Compound & Symmetry & System & Functional & Remark & Result \\
\hline
elementary reaction Ru(acac)3(ads) + O(ads) → Ru(CH3C(O)CHC(CH2)O)(acac)2(ads) + OH(ads) on the Ru(0001) surface & - & acac: acetylacetonate & RPBE//rev-vdW-DF2 & this method puts whole depositions too far uphill; an adsorbed state has a lower form, perhaps behind a barrier; close to its periodic image, so may depend on the cell's size & surface reaction energy ΔE, each adsorbate in its own cell 0.24 eV \\
Au3Ca5 & I4/mcm, No. 140 & DFT-r2SCAN optimised crystal structure & r2SCAN with spin–orbit coupling & - & average Fermi velocity 3.46 ×10⁵ m/s \\
α-cristobalite SiO2(101) with 4.9 single silanols per nm² & - & etch step (*CH2)(*O)2SiF + H(g) → (*O)2SiF• + *CH3 (H• breaking the Si-C back bond, from the C side; CH2 in place of one of the site's O neighbours), 1.63 nm² cell & ωB97M-V//r2SCAN+rVV10 & not checked against measurements & adsorption energy of the reactant in the initial state, negative when bound 0.05 eV \\
amorphous mixed oxide of indium, gallium and zinc in the atomic proportions 1:1:2 & - & interstitial H (charge 0; with a neutral H atom or a hole on O) & HSE06 on r2SCAN geometries & not checked against measurements; a learned potential made the glass; such forms are almost never the stable ones; some sites aren't minima in HSE06; most sites ionize in HSE06 & σ of the entire EPR pattern (In, Ga and H hfs), avg. of 10 sites 19.8 mT; SD of the complete ESR hyperfine pattern from In, Ga and H (minimum of 10 sites) 13.8 mT; second-moment width √M_2 of the whole EPR spectrum from In, Ga and H hyperfine couplings (highest of 10 sites) 32.7 mT; 1σ scatter over 10 sites in the square root of the second central moment of the full ESR spectrum from In, Ga and H hyperfine splittings 5.4 mT \\
F⁻ formation from gaseous AuF2 by electron-induced ion-pair dissociation, leaving AuF⁺ & - & - & r2SCAN-D4//ωB97X-D3(BJ) & not checked against measurements & thermodynamic threshold (T = 0 K) 11.21 eV \\
Al-O bond breaking by HF2⁻(aq) in Al2O3 modeled as an AlF2(H2O)-OAl(OH)2(H2O) cluster & - & 3 additional explicit waters, etchant concentration 1 mol/L, via initial coordination of the entering group to the metal & B3LYP-D4/C-PCM & this method missed its lab check; the metal has fewer neighbors than in many solids, so may react far more easily than its film; the metal may hold too few waters; ωB97M-V's barriers on metals are below measured ones; forms with a further bridge, which can be much lower, were left out & G(top) − G(bottom) at 25 °C for the two points that set the ωB97M-V barrier 27.8 kJ mol⁻¹ \\
vacancy-compensated Ca-doped wurtzite Al0.67Sc0.33N (Ca on 6.25% of cation sites, vacancies on 2.08% of N sites) & - & fully relaxed, single Al29Sc16Ca3N47 SQS & HSE06 hybrid DFT & - & longitudinal wave velocity along the c axis at constant electric displacement 8.63 km s⁻¹ \\
bare Mo(110) & - & reaction iPrOH → C3H7O* + H* (by C-H scission; iPrOH = isopropanol), 1.12 nm² cell & optB88-vdW//r2SCAN+rVV10 & r2SCAN+rVV10 missed its lab check on barriers & surface reaction barrier starting from the adsorbed state 0.78 eV; energy of the transition state with respect to the separated reactants -0.30 eV \\
clean InP(110) with adsorbed Si2Cl6 & - & non-dissociative adsorption, θ = 0.68 nm⁻² & rev-vdW-DF2//r2SCAN+rVV10 & the same calculation in r2SCAN+rVV10 missed its lab check; at best metastable, as a reacted form is lower in r2SCAN+rVV10 & adsorption energy (negative if bound) -1.01 eV \\
interstitial N inside the layer in free-standing monolayer ZrNCl (β) & - & - & HSE06 hybrid DFT & the defect holds the carrier little better than the perfect sheet does; such values missed their lab check & double donor level (2+/+) above E_v -0.03 eV; double donor level (2+/+) below E_c 2.92 eV; (+2/+1) charge transition level relative to the vacuum level -7.46 eV \\
low-density non-crystalline InGaZnO4 (mass density 4.75 g/cm³) & - & In atom (neighbours O at 2.10, 2.12, 2.13, 2.14 and 2.30 Å; H at 2.18 Å; nearest metal Zn at 2.85 Å; 2.18 Å from the defect) at an O vacancy holding two H (charge +1; as H2; the missing O was bonded to 2 In, 1 Ga and 1 Zn; nearest metals Zn at 2.2 Å, Ga at 2.3 Å, In at 2.6 Å, In at 2.6 Å and Ga at 3.2 Å) & LAK on r2SCAN geometries & not checked against measurements; a learned potential made the glass; the isotropic part lacks core polarization; this form is never the stable one in HSE06 & ¹¹⁵In isotropic hyperfine coupling constant 377 MHz; A_min(¹¹⁵In) (hyperfine principal value of smallest magnitude) 353 MHz; ¹¹⁵In hyperfine interaction along the principal axis of second-strongest coupling 355 MHz; principal ¹¹⁵In hyperfine coupling constant of greatest magnitude 422 MHz \\
gas-phase DEA reaction BO2 + e⁻ → BO⁻ + O & - & - & ωB97M-V//ωB97X-D3(BJ) & not checked against measurements & thermodynamic threshold (T = 0 K) 3.01 eV \\